{"formula": "calcium pentafluoroaluminate", "sg": "C2221, #20", "xc": "DFT-PBE", "density [g/cm³]": 2.64, "energy above competing phases [meV/atom]": 64, "cohesive energy [eV/atom]": 5.24}
{"formula": "Gd-Mg-Ru compound Gd2Mg2Ru", "sg": "I4/mmm, #139", "xc": "DFT (r2SCAN)", "density [g/cm³]": 6.37, "energy above competing phases [meV/atom]": 2, "cohesive energy [eV/atom]": 3.74, "states at Fermi level [per eV per atom]": 0.58}
{"formula": "In2ThBr6 (indium thorium bromide)", "sg": "C2/c, #15", "xc": "r2SCAN+rVV10", "density [g/cm³]": 5.49, "energy above competing phases [meV/atom]": -2, "cohesive energy [eV/atom]": 3.71}
{"formula": "H2 Na1 O4 Ta1", "sg": "Fdd2, #43", "xc": "r2SCAN+rVV10", "density [g/cm³]": 5.88, "energy above competing phases [meV/atom]": 59, "cohesive energy [eV/atom]": 5.37}
{"formula": "lithium indate", "sg": "Fd-3m, #227", "xc": "DFT (r2SCAN)", "density [g/cm³]": 5.79, "energy above competing phases [meV/atom]": 24, "cohesive energy [eV/atom]": 4.34}
{"formula": "Co3InC (cobalt indium carbide)", "sg": "Pm-3m, #221", "xc": "DFT (r2SCAN)", "density [g/cm³]": 9.00, "energy above competing phases [meV/atom]": 98, "cohesive energy [eV/atom]": 4.74, "states at Fermi level [per eV per atom]": 0.36}
{"formula": "TlAg3Se2 (thallium silver selenide)", "sg": "C2/m, #12", "xc": "DFT-PBE", "density [g/cm³]": 7.71, "energy above competing phases [meV/atom]": -6, "cohesive energy [eV/atom]": 2.64}
{"formula": "CsHf2Se6 (cesium hafnium selenide)", "sg": "Immm, #71", "xc": "r2SCAN+rVV10", "density [g/cm³]": 6.85, "energy above competing phases [meV/atom]": 22, "cohesive energy [eV/atom]": 4.70, "states at Fermi level [per eV per atom]": 0.07}